DFT results

compound; case; theory; remark; energy relative to the monoclinic phase [meV per formula unit]
ZrO2, tetragonal, S.G. P42/nmc, cation sites 12.5% Al and 6.25% Mo; σ = 0, single SQS configuration, Zr26Al4Mo2O64; DFT-PBEsol; "the same calculation in r2SCAN+rVV10 missed its lab check; the monoclinic phase is strongly distorted; the tetragonal cell is distorted, and is tetragonal only on average"; 6.8